Computed values

clean monoclinic ZrO₂(1̄11) slab, intact adsorbed SiMe3(NHSiMe3), coverage = 0.75/nm2; r²SCAN on r²SCAN+rVV10 geometries (remark: at best metastable, as a reacted form is lower); shift of the vacuum level by the adsorbate (relative to the adsorbate-free surface): -0.75 eV
isolated S⁰–La⁰ atom pair, lowest electronic state found, relative to the separated-atom limit; scalar-relativistic Hartree-Fock (remark: not checked against measurements); interaction energy (2 Å apart): -1.276 eV; interaction energy (2.2 Å apart): -3.233 eV
polar Pca2₁ Hf₀.₅Zr₀.₅O₂ containing Eu on 6.25% of cation sites together with compensating O-site vacancies on 1.56% of O sites, 0 GPa, Hf₁₅Zr₁₅Eu₂O₆₃ quasirandom supercell, single configuration; HSE06 hybrid DFT (remark: not checked against measurements); mean optical permittivity: 4.50
anatase-type TiO₂ doped with 1 Ti-site P and 1 O-site N per 8 formula units, stress-free P1 structure, lowest-energy arrangement identified; r²SCAN+rVV10 (remark: not checked against measurements); mean bond length of Ti: 1.929 Å; shortest bond of Ti: 1.777 Å; effective coordination number of Ti: 5.4; largest displacement of Ti from its ideal site: 0.41 Å; mean bond length of P: 1.570 Å; shortest bond of P: 1.528 Å
interstitial H in amorphous In-Zn oxide (In:Zn = 5:1), mean over sites; HISS (remark: a learned potential made the glass; leaves out levels buried in the valence band, so may be too shallow); filled Kohn-Sham level of H relative to the conduction band minimum (charge -1): -2.27 eV
CH₃CCH₃ adsorbed on the N/Ti termination of TiN(100); RPBE//rev-vdW-DF2 (remark: the same calculation in rev-vdW-DF2 missed its lab check); formation energy (against CH4(g) and H2(g)): 4.22 eV
an isolated pair of neutral Ge and Xe atoms, lowest electronic state found, classical scattering by the repulsive part of the potential, Ge striking Xe at rest, by laboratory energy; scalar-relativistic r²SCAN (remark: not checked against measurements); nuclear stopping cross section (at 155 eV): 361 eV Å²; nuclear stopping cross section (at 466 eV): 661 eV Å²; nuclear stopping cross section (at 1553 eV): 1220 eV Å²; nuclear stopping cross section (at 4660 eV): 1900 eV Å²
T-phase (P42/nmc) Hf₀.₅Zr₀.₅O₂ (001) film with 6 layers of metal ions and vacuum on both sides, -1.5% equibiaxial strain, adsorbate-free, plane-by-plane Hf/Zr alternation, hkl relative to a 3.6 × 3.6 × 5.2 Å cell; PBEsol on r²SCAN+rVV10 geometries (remark: not checked against measurements); surface energy (mean of both faces, relative to the equally strained crystal): 1.36 J/m²; energy relative to the bulk monoclinic (P21/c) phase without strain: 483.0 meV per cation; energy of the equally strained crystal that it was cut from relative to the bulk monoclinic (P21/c) phase without strain: 129.7 meV per cation; magnitude of the difference between its faces' vacuum levels: 0.00 eV
reaction HfF₃(NH₂)(g) + e⁻ → HfF₃(g) + NH₂⁺(g) + 2e⁻; CCSD(T)//ωB97X-D3(BJ) (remark: not checked against measurements); thermochemical threshold energy at 0 K: 15.74 eV
hexagonal ruthenium metal [P6₃/mmc, No. 194], step along the [12̄10] direction, of the type produced by an offcut toward (101̄0), on the (101̄1)-oriented surface, (303̄2) vicinal slab, no reconstruction, step height 1 layer, terrace width 13.4 Å, short first interlayer spacing on the terrace, second-lowest-energy step-edge termination (PBEsol), minimum coordination number 6 at Ru; r²SCAN+rVV10 on rescaled PBEsol geometries (remark: run without spin, though a magnetic state lies lower; such dipoles came out smaller than the few measured ones); step dipole moment per period (positive if it lowers the work function): 0.315 D
the reaction (CH3)3CN* → CH3C(CH2)(CH3)N* + H* on Si-terminated hexagonal MoSi2(10-11); optB88-vdW//rev-vdW-DF2 (remark: the same calculation in rev-vdW-DF2 missed its lab check; the surface itself rearranges); activation barrier from the adsorbed reactant: 1.82 eV
dried amorphous SiO2, with strained, exposed Si and 1.4 free OH per nm², C atom (bonded to N and 2 C; C-N 1.37 Å, C-C 1.39 to 1.40 Å) of intact adsorbed benzotriazole, coverage 0.69 per nm²; r²SCAN+rVV10 (remark: one small patch, and a learned potential made the glass; the surface is metastable, as it has a lower form); height above the adsorbate-free surface's top heavy atom: 2.0 Å